First-principles data

HSE06 hybrid DFT run on an O vacancy with added H near the interface of amorphous ZrO2 on amorphous Al2O3, 0.6 Å into the amorphous ZrO2 from interface 1 (remark: one site in one model; not checked against measurements) finished: binding energy (positive if bound) relative to interstitial H 5.8 Å into the amorphous ZrO₂, Fermi level at the CBM of amorphous ZrO₂ = 0.09 eV